* Pd22Se3 (space group C222): r2SCAN, with faces that a learned potential relaxed and DFT didn't formation energy of a 5 nm particle, from slabs that a learned potential relaxed and DFT didn't 0.078 eV per atom
* tetragonal Na-Nd-Pd compound Na2NdPd2 (space group P4/mbm), face: (0 0 1): r2SCAN, with faces that a learned potential relaxed and DFT didn't formation energy of a 5 nm particle, from slabs that a learned potential relaxed and DFT didn't -0.070 eV per atom
* scrutinyite (PbO2): r2SCAN, with faces that a learned potential relaxed and DFT didn't formation energy of a 5 nm particle, from slabs that a learned potential relaxed and DFT didn't -0.852 eV per atom
* orthorhombic calcium copper oxide (CaCu2O4) (space group Ccce): r2SCAN, with faces that a learned potential relaxed and DFT didn't formation energy of a 5 nm particle, from slabs that a learned potential relaxed and DFT didn't -1.336 eV per atom
* CsNa2SrPd6B2 (space group P6/mmm), face: (0 0 1): r2SCAN, with faces that a learned potential relaxed and DFT didn't formation energy of a 5 nm particle, from slabs that a learned potential relaxed and DFT didn't -0.227 eV per atom
* rhombohedral barium nickel oxide (BaNi4O8) (space group R-3m): r2SCAN+U, with faces that a learned potential relaxed and DFT didn't formation energy of a 5 nm particle, from slabs that a learned potential relaxed and DFT didn't -1.151 eV per atom
* orthorhombic titanium niobium nitride (Ti2Nb2N5) (space group Cmcm): PBEsol, with faces that a learned potential relaxed and DFT didn't formation energy of a 5 nm particle, from slabs that a learned potential relaxed and DFT didn't -1.270 eV per atom
* tetragonal Zn5TeS6 (space group P42/mmc): r2SCAN+rVV10, with faces that a learned potential relaxed and DFT didn't formation energy of a 5 nm particle, from slabs that a learned potential relaxed and DFT didn't -0.702 eV per atom